Crystal	System	Method	Remark	Result
intermediate of the gas-phase ligand exchange Nb((CH3)3CN)(N(CH3)2)3 + Al(CH3)2Cl → Nb((CH3)3CN)(N(CH3)2)2Cl + Al(N(CH3)2)(CH3)2	singlet spin state, old bonds retained alongside the new	r²SCAN-D4//ωB97X-D3(BJ)	not checked against measurements	ΔH_298 with respect to the isolated reactants -150.2 kJ/mol
intermediate of the gas-phase oxidative addition Rh(EtCp) + GeH4 → RhH(EtCp)(GeH3)	spin multiplicity 3, containing both old and new bonds	PBE0-D3(BJ)//ωB97X-D3(BJ)	not checked against measurements	ΔH_298 with respect to the isolated reactants -123.9 kJ/mol
α-Al₂O₃	vacancy on the Al sublattice paired with a Hf-for-Al substitution, charge +1, spin 3/2, about C1 symmetry, nucleus: Hf with 6 O at 1.92 to 2.25 Å, part of the defect, 4.34 Å from the atom with the most spin	DD-PBE0 on HSE06 geometries	the ground state is unsure; the isotropic part lacks core polarization	Hf-177 isotropic HFCC -0.44 MHz; ¹⁷⁷Hf anisotropic hyperfine parameter b (A∥ = a + 2b) 0.04 MHz
wurtzite AlN	Cr-for-Al substitution, total magnetic moment 2 μB for q = +1 and 3 μB for q = 0	HSE06 + one-dimensional multiphonon theory	the carrier changes its orbital on the way; from an extrapolated curve; other routes probably dominate; such values missed their lab check badly, and real capture can be far faster	electron-capture cross section of the +1 charge state at 300 K, direct multiphonon process 1.4e-24 cm²; electron-capture cross section of the +1 charge state at 150 K, direct multiphonon process 1.4e-24 cm²; electron-capture cross section of the +1 charge state at 450 K, direct multiphonon process 3.8e-24 cm²; Cn (300 K, direct multiphonon capture, defect charge q = +1 before capture) 3e-17 cm³/s; local Arrhenius activation energy of the electron-capture cross-section σn at about 300 K, trap charge +1 before capture 0.03 eV
the reaction CH3* → CH2* + H* on Si/Ti-terminated Ti5Si3(0001)	-	rev-vdW-DF2	the program warned about an electronic state	carbon-hydrogen distance in the activated complex (bond being broken) 1.54 angstrom; magnitude of the TS imaginary frequency with the slab atoms held fixed 923 cm-1; E_ZPE(TS) − E_ZPE(IS) -0.18 eV
gaseous SiF3(dmae)	name: (2-dimethylaminoethoxy)trifluorosilane	G0W0@ωB97X-D3(BJ)//ωB97X-D3(BJ)	not checked against measurements	vertical ionization energy from occupied level 20 (counted from the HOMO, degenerate levels as one) 20.5 eV; vertical ionization energy from occupied level 21 (counted from the HOMO, degenerate levels as one) 22.4 eV; vertical ionization energy from occupied level 22 (counted from the HOMO, degenerate levels as one) 24.0 eV; vertical ionization energy from occupied level 23 (counted from the HOMO, degenerate levels as one) 24.8 eV; vertical ionization energy from occupied level 24 (counted from the HOMO, degenerate levels as one) 29.8 eV; vertical ionization energy from occupied level 25 (counted from the HOMO, degenerate levels as one) 31.9 eV
hexagonal GaN	Mg-for-Ga substitution paired with a Be-for-Ga substitution, charge -1, spin 1/2, about C1 symmetry, nucleus: N with 1 Be at 1.83 Å and 3 Ga at 1.94 to 1.96 Å, 2.79 Å from the atom with the most spin	DD-PBE0 on HSE06 geometries	the sign means little, as η is near 1	¹⁴N quadrupole coupling constant e²qQ/h -0.65 MHz
O interstitial near the amorphous Al₂O₃/amorphous SiO₂ interface	within amorphous Al₂O₃, 2.0 Å off interface 1, attached to 3 Al in charge state q = +2, to 4 Al in charge state q = -2	r2SCAN	one site in one model; includes a wider rearrangement of the stack; the defect moves or rebonds away from this site; not converged with the cell's size; the same calculation in HSE06 missed its lab check	effective correlation energy U for defect charge q = 0 0.20 eV
gallium zinc oxide (amorphous, 1 Ga per 1 Zn)	O atom (bonded to 2 Ga and 2 Zn; 2.79 Å from the defect) at interstitial H (charge -1; as H on metal; nearest metals Zn at 1.6 Å, Zn at 1.7 Å, Ga at 2.8 Å, Ga at 3.3 Å and Zn at 3.4 Å)	r2SCAN	not checked against measurements; a learned potential made the glass; usually not the lowest form at this charge; includes a lasting rearrangement of the glass; without the cell's charged background, about 0.2 eV higher per unit of positive charge; with the core hole its sign may differ	initial-state O 1s core-level binding energy shift relative to the O average in the defect-free film 0.52 eV; defect-induced initial-state shift in the O 1s binding energy of the same atom -0.61 eV
amorphous SiO₂ grafted with 4.1 Si-CH₃ per nm²	one impact of a neutral 35 eV Ar atom, incident along the normal, on a line that passes 0.98 Å from H 1.2 Å above the top and 1.54 Å from H 1.4 Å above the top, slab at 0 K, at the moment of the greatest force on the projectile	PBEsol on r²SCAN geometries	not checked against measurements; one trajectory, not a mean; a learned potential made the glass	P.E. w.r.t. the resting slab and a non-interacting projectile 10.27 eV
aqueous [Sc(C2H7O7P2)(H2O)6]²⁺	square antiprismatic, singlet, ligand bound by 2 phosphoryl O, protonated at alcohol O and phosphoryl O ×3; ligand, in any protonation state: 1-hydroxyethane-1,1-diphosphonate	B3LYP-D4/C-PCM with no outer waters	-	shortest bond length from Sc to the ligand's phosphoryl O 2.130 angstrom; longest bond length from Sc to the ligand's phosphoryl O 2.193 angstrom; min. Sc–water bond length 2.249 angstrom; maximum Sc–O(water) bond length 2.291 angstrom
monoclinic ZrO₂(1̄11), bare	reaction SiH(NMe2)3 → SiH(NMe2)2* + NMe2* (dissociative adsorption), cell area 1.33 nm²	rev-vdW-DF2//r²SCAN+rVV10	not checked against measurements	initial-state adsorption energy ΔE_ads (negative if energetically favourable) -1.54 eV; reaction energy ΔE (separated reactants → product) -1.66 eV; ΔE from isolated reactants to the product in its lowest-energy configuration found -2.07 eV